First-principles data

* missing oxygen atom in amorphous In-Zn oxide with an In-to-Zn atomic ratio of 1:1, mean over sites: r²SCAN (remark: a learned potential made the glass; not checked against measurements) lowest single-step vacancy migration energy, charge state +2 0.56 eV
* decomposition of adsorbed Ti(CH₃C(CH₂)CH₃)Cl₃ to adsorbed TiCl₃ and CH₃C(CH₂)CH₃ on the aluminum-terminated (110) surface of γ-TiAl: harmonic transition-state theory on r2SCAN+rVV10//rev-vdW-DF2 (remark: the same calculation in rev-vdW-DF2 missed its lab check on barriers; the slab's lower magnetic state isn't used) log10 k_fwd (s⁻¹) at 200 °C 9.0, log10 k_fwd (s⁻¹) at 300 °C 9.8, log10 k_fwd (s⁻¹) at 400 °C 10.3
* otherwise H-covered Si(001)-2×1, reaction Ge2H5* → GeH* + GeH4(g) (elimination from an adsorbed fragment; the group's GeH3 leaves with one of its own H atoms) at the two atoms of one dimer (Si-Ge2H5 and Si-H), 2.36 nm² cell: r2SCAN+rVV10 zero-point energy correction to the reaction energy to the separated products -0.06 eV
* w-AlN, N_Al center, charge -3, spin 1/2, about C1 symmetry, nucleus: Al with 5 N at 1.83 to 2.17 Å, 1.97 Å from the atom with the most spin: PBEsol on HSE06 geometries (remark: the isotropic part lacks core polarization) isotropic hyperfine parameter a for ²⁷Al -11.6 MHz, ²⁷Al dipolar hyperfine coupling b (A∥ = a_iso + 2b) 0.54 MHz
* antipolar orthorhombic (Pbca) Hf₀.₅Zr₀.₅O₂ where Ge occupies 3.12% of the cation sites and uncompensated vacancies occupy 1.56% of the O sites, stress-free, one quasi-random Zr16Hf15GeO63 cell: r2SCAN+rVV10 (remark: not checked against measurements) computed electronic band gap (counting any defect levels) 3.10 eV
* Ir adatom on Ru(0001): transition-state theory on r2SCAN+rVV10 (remark: this method missed its lab check on barriers) single-path hopping rate in the most favourable direction at 25 °C 2000 s⁻¹, single-path hopping rate in the most favourable direction at 100 °C 140000 s⁻¹, single-path hopping rate in the most favourable direction at 250 °C 1.7e+07 s⁻¹, single-path hopping rate in the most favourable direction at 400 °C 2.5e+08 s⁻¹
* amorphous Ga-Zn mixed oxide with a molar Ga-to-Zn ratio of 5:1, Ga atom (bonded to 4 O; 2.55 Å from the defect) at interstitial H (charge -1; as H on metal; nearest metals Ga at 1.7 Å, Ga at 2.0 Å, Ga at 2.5 Å, Zn at 2.9 Å and Ga at 3.1 Å): LAK on r2SCAN geometries (remark: such values missed their lab check; a learned potential made the glass; usually not the lowest form at this charge) ⁷¹Ga quadrupole coupling constant (C_Q) -14.3 MHz
* second intermediate in the aqueous cleavage of the Si-Si bond of Si(OH)F-Si on an edge of a ten-atom cage cut from silicon and capped with H, as on a (100) face (a cluster model of silicon) by OH⁻, 3 further explicit waters, etchant at 1 mol/L, associative path; at this point: with the bond broken and a new group on the center: B3LYP-D4/C-PCM d(Si–Si) for the bond to the leaving group 4.241 Å
* reaction 8/7 MoSi2(s) + MoBr4(g) → 3/7 Mo5Si3(s) + SiBr4(g): r2SCAN+rVV10//rev-vdW-DF2 (remark: this method missed its lab check, putting depositions too far uphill) reaction energy without zero-point or thermal corrections -1.45 eV, reaction free energy ΔG(T = 200 °C, pi = 1 bar for each gas) -1.31 eV, reaction free energy ΔG(T = 300 °C, pi = 1 bar for each gas) -1.28 eV, reaction free energy ΔG(T = 400 °C, pi = 1 bar for each gas) -1.25 eV
* Ir(111), with a quarter layer of O in fcc hollows (2×2), C atom (bonded to H and 2 C, and to Ir of the surface; one of 4 alike) of intact adsorbed aniline, coverage 0.98 per nm²: r2SCAN ΔSCF on r2SCAN+rVV10 geometries (remark: its lab check passed, but had no case like this; a bond of the surface opens) Fermi-referenced C 1s XPS binding energy calibrated to a single measured peak 284.31 eV
* bare C54-phase TiSi₂(001), C atom (in C4F3; bonded to F and 2 C) of reacted hexafluorobutadiene (split into C4F3 (on Si and Ti) and 3 × F (on Ti)), coverage 0.64 per nm²: r2SCAN on r2SCAN+rVV10 geometries (remark: the thin slab distorts; the surface is metastable, as it has a lower form; other products may be lower) initial-state Bader charge of C (no core hole) 0.64 e, final-state partial charge on C from Bader analysis, including the charge of the core hole -0.53 e, adsorbate Bader electron gain in the core-hole state (overstates charge transfer) 0.86
* amorphous In-Ga oxide (In:Ga = 1:1), O vacancy holding one H (charge 0; as H on metal; the missing O was bonded to 1 In and 2 Ga; nearest metals In at 1.6 Å, Ga at 2.0 Å, Ga at 2.7 Å, Ga at 3.5 Å and In at 3.7 Å): LAK on r2SCAN geometries (remark: not checked against measurements; a learned potential made the glass; this form is never the stable one in HSE06) square root of the second central moment of the full EPR spectrum due to In, Ga and H hyperfine interactions 521.9 mT, rms EPR linewidth ΔB_rms (whole pattern, In, Ga and H hyperfine structure, top-contributing nucleus left out) 8.2 mT, participation ratio (PR) of the spin density as a fraction of a roughly 180-atom cell 0.029